With PBE+D3(BJ), we obtain for SiO2 [I41/amd] (remark: doubtful: it includes the strain energy of another functional's geometry) a ΔE (vs. P3221 phase) of 159.8 meV atom⁻¹.
Calculations on Se [Pbam] with WC (remark: doubtful: it includes the strain energy of another functional's geometry) yield a ΔE (vs. P3221 phase) of 91.45 meV atom⁻¹.